First-principles data

## 9.7 nm⁻² geminal-silanol α-quartz SiO2(0001) modified by 4.2 nm⁻² HCl, recoil ejection of H2O from the surface, kick along the outward normal to the group H2O as a whole, which has 1 O-Si bond to the surface and whose O lies 3.30 Å below the highest atom, 1.44 nm² cell at 0 K, one trajectory after a recoil of 7.016 eV
r²SCAN molecular dynamics results
remark: may be off, as the trajectory didn't conserve energy well
F_restoring on H2O at t = 197.91 fs: -0.09 eV/Å
F_restoring on H2O at t = 220.92 fs: -0.21 eV/Å
F_restoring on H2O at t = 241.45 fs: -0.01 eV/Å